Simulation summary

When the F–P complex (F_{i}–P_{N}) in wurtzite GaN [P6_3mc] (overall spin moment 1 μB when the defect charge is 0, 0 μB when it is -1) is calculated with HISS (remark: one charge is never the lowest (negative U); such barriers missed their lab check, and real ones can be far lower), the classical electron trapping barrier from configuration-coordinate potential energy curves, defect charge 0 before capture is 0.38 eV, the Marcus activation energy for electron capture by the defect in charge state 0 is 0.67 eV, the classical h⁺ capture barrier (CCD curve crossing, q_initial = -1) is 0.25 eV and the Marcus hole-capture barrier, q = -1 is 0.07 eV.
We ran optB86b-vdW on r2SCAN geometries on Os solute in Si2Zr [Cmcm] (chemical potentials bounded by the elemental phases or spontaneous vacancy formation, competing compounds not considered) (remark: not checked against measurements) and found that its equilibrium activation energy for diffusion by the interstitial mechanism, relative to its most stable site (Zr-rich limit) is 3.65 eV and its equilibrium activation energy for diffusion by the interstitial mechanism, relative to its most stable site (Si-rich limit) is 3.65 eV.
We ran r2SCAN with half a core hole on an O atom (neighbours Ga at 1.81 Å (which has 4 O), Ga at 1.82 Å (4 O), Zn at 2.07 Å (4 O); 3.41 Å from the defect) at an O vacancy (charge 0; the missing O was bonded to 2 Ga and 1 Zn; nearest metals Ga at 1.2 Å, Ga at 1.6 Å, Zn at 2.5 Å, Ga at 3.1 Å and Ga at 3.3 Å) in amorphous Ga-Zn mixed oxide with a molar Ga-to-Zn ratio of 5:1 (convolved with a 1 eV broadening function, energies calibrated on the observed peak of ZnO) (remark: such values missed their lab check; a learned potential made the glass) and found that its O K-edge absorption onset at a cross section of 0.25 Mb is 532.59 eV, its centre of gravity of the oxygen K-edge X-ray absorption spectrum over 528–548 eV is 539.06 eV, its photon energy of the 1st of 3 absorption maxima at the oxygen K edge is 535.3 eV, its O K-edge photoabsorption peak location (no. 2 of 3) is 539.9 eV and its energy position of peak 3 of 3 in the O K-edge absorption spectrum is 546.2 eV.
When the cleavage of the Si–Ge bond by aqueous HF2⁻ in the SiHF2-GeH3 cluster model of SiGe (with 3 extra explicit water molecules and 1 M etchant, via an associative route) is calculated with r2SCAN-D4/SMD//B3LYP-D4 (remark: this method missed its lab check), the ΔG_TS1 relative to the sum of the isolated reactants (Si–F bond making, T = 25 °C) is 21.1 kJ/mol.
When Mn substituting for In (MnIn) in bixbyite In2O3 [Ia-3] (site In (C2), q = +1, 3 unpaired electrons, free-carrier scattering off, N_def = 1×10²⁰/cm³) is calculated with PBEsol (partly with r2SCAN force constants) + T-matrix and Boltzmann transport (remark: the same calculation in r2SCAN missed its lab check on dopants that give free carriers; the defect's scattering is probably a little low; leaves out scattering by the defect's spin or reorientation), the ⟨τph-def⁻¹⟩ at 0.5 THz is 0.018 ns⁻¹, the ⟨τph-def⁻¹⟩ at 1 THz is 0.30 ns⁻¹, the ⟨τph-def⁻¹⟩ at 1.5 THz is 1.6 ns⁻¹, the ⟨τph-def⁻¹⟩ at 2 THz is 5.7 ns⁻¹, the ⟨τph-def⁻¹⟩ at 3 THz is 41 ns⁻¹ and the ⟨τph-def⁻¹⟩ at 4 THz is 52 ns⁻¹.
When the Si-N cleavage reaction in silicon nitride wet etching by aqueous H2F3⁻ (model cluster Si(NH2)(OH)2-N(SiH3)2) (with 3 extra explicit water molecules and 1 M etchant, via an associative route) is calculated with ωB97M-V/C-PCM//B3LYP-D4 (remark: this method missed its lab check; in ωB97M-V/SMD it lies below a neighboring minimum, so is no barrier from that side), the relative Gibbs energy of TS4 (Si-N bond breaking, 25 °C, separated reactants set to zero) is -16.2 kJ/mol.
When H2O adsorbed on Mo(110) with a precoverage of 2.9 (CH3)3CN nm⁻² (in-plane cell area 1.75 nm²) is calculated with rev-vdW-DF2 (remark: this method missed its lab check on clean surfaces; the clean surface's cell may differ in width), the adsorption energy relative to that on the clean surface (positive = destabilized) is 0.19 eV.
When a foreign Ag atom on the (111) crystal face of Rh [Fm-3m] (with respect to substitutional Ag on a mid-terrace top-layer Rh site, unreconstructed stepped (332) surface with 12.3 Å wide terraces separated by close-packed, {111}-microfaceted B steps, one Ag every 8.0 Å along the step direction) is calculated with r2SCAN+rVV10 on rescaled PBEsol geometries (remark: not checked against measurements; run without spin, though the metal is nearly magnetic), the site energy E_site of an impurity substituting for a host Rh atom in the step-edge row is -0.36 eV, the substitutional site energy at a surface-layer Rh position at the step bottom is 0.76 eV, the site energy as a step-attached adatom (extra Rh atom referenced to the bulk) is -0.29 eV and the site energy as a terrace adatom (extra Rh atom referenced to the bulk) is 0.28 eV.
We ran RPBE//rev-vdW-DF2 on decomposition of Ir(CH2CHCH)* to Ir* + CH2CHCH* on Al/Ir-terminated IrAl(110) pre-dosed with 5.9 Al(CH3) per nm² (in-plane cell area 1.02 nm²) (remark: the clean surface was searched harder than the layer; the saddle is mainly another motion than the bond's breaking) and found that its TS energy shift, covered minus clean surface, gas-referenced is 0.66 eV.
When Al(C2H5)2(a) → Al(C2H5)(a) + C2H5(a), RuAl(110), Al/Ru termination is calculated with harmonic transition-state theory on r2SCAN+rVV10//rev-vdW-DF2 (remark: the same calculation in rev-vdW-DF2 missed its lab check on barriers; the slab's lower magnetic state isn't used), the log10 of the forward rate coefficient in s⁻¹ at 200 °C is 12.2, the log10 of the forward rate coefficient in s⁻¹ at 300 °C is 12.2, the log10 of the forward rate coefficient in s⁻¹ at 400 °C is 12.2 and the 300 °C reverse rate constant per site at unit coverages, log10(k/s⁻¹) is 8.3.
When the band of the wag of H bonded to Ru and Si (2 modes per cell) at the reacting site before the step SiH2Cl* → SiH2* + Cl* (earlier: SiH2Cl2 dissociates at its bond to Cl) on bare ruthenium (0001) substrate (in-plane cell area of 1.0 nm²) is calculated with r2SCAN+rVV10 (remark: not checked against measurements; two H had left the Si atom beforehand, which the equation doesn't show), the IR intensity per cell from the dynamic dipole normal to the surface is 0.0 km/mol.
We ran collision-limit rate theory on PBE0-D3(BJ)//ωB97X-D3(BJ) on the gas-phase ligand exchange NbF5 + Ga(CH3)3 → Nb(CH3)F4 + Ga(CH3)2F (remark: not checked against measurements; no saddle was found, and the real rate may be far lower) and found that its upper bound on log10(k∞/cm³ molecule⁻¹ s⁻¹) at 100 °C is -12.4, its upper bound on log10(k∞/cm³ molecule⁻¹ s⁻¹) at 200 °C is -11.6, its upper bound on log10(k∞/cm³ molecule⁻¹ s⁻¹) at 300 °C is -11.0 and its upper bound on log10(k∞/cm³ molecule⁻¹ s⁻¹) at 400 °C is -10.6.
When an MFM capacitor at V = 0 (film: Pca21 Hf0.5Zr0.5O2 (001), both electrodes: TiN (111) with N termination) (8 cation planes thick, ordered alloy, rock-salt TiN strained to fit the film, abrupt single-domain model, polarization counted from cubic fluorite, at the interface that the polarization points toward) is calculated with r2SCAN+rVV10 (remark: not checked against measurements; an electrode reconstructed; the film reconstructed here), the interlayer spacing between the last cation layer of the film and the first electrode layer is 2.14 Å, the corrugation of the electrode plane nearest the film is 0.13 Å, the net Bader charge on the half of the electrode adjacent to the interface is -3.41 e/nm², the Bader atomic charge averaged over the film's outermost O atoms is -1.26 e and the height of the film's outermost O atom relative to its last cation plane is 0.53 Å.
When the P–Mg complex (PSi–MgSi) in β-N4Si3 (charge +1, spin 1, about C1 symmetry, nucleus: N with 2 Si at 1.74 Å and 1 Mg at 1.98 Å, with the most spin) is calculated with hybrid DFT (HSE06), the a_iso(¹⁴N) is 11.7 MHz, the ¹⁴N dipolar HFCC A_dip (A∥ = A_iso + 2A_dip) is 18.0 MHz, the CQ(¹⁴N) is 5.06 MHz, the electric field gradient asymmetry parameter is 0.68, the N↑ − N↓ in the atom's Voronoi cell is 0.747 electrons and the Ns↑ − Ns↓ in the atom's PAW sphere is 0.018 electrons.
When a surface W atom (bonded to 10 W, and to C of the adsorbate; level with the adsorbate-free surface's top heavy atom; one of 2 alike) beside the adsorbed product of the step CoCp2 → Co(C5H5)* + C5H5* on bare W(110) slab (adsorbed at a surface density of 0.88 × 10¹⁴ per cm²) is calculated with PBEsol ΔSCF on r2SCAN+rVV10 geometries (remark: its lab check passed, but had no case like this; the product may have lower forms), the EB(W 4f7/2) (EF = 0, calibrated to one experimental line) is 31.11 eV and the XPS chemical shift of W 4f7/2 from the substrate component is -0.28 eV.
We ran r2SCAN+rVV10 with HSE06 band edges on an Ag interstitial (Ag_{i}) in ordered Ga0.5Al0.5Sb [P-4m2] (chemically ordered alloy, growth conditions giving the lowest formation energy, Δμ(Ag) = 0 eV with respect to elemental Ag) (remark: a lower state may be missing; not checked against measurements) and found that its defect formation energy at the valence band maximum (q = +1) is 0.76 eV and its formation energy ΔEf with the Fermi level at the center of the bandgap is 1.31 eV.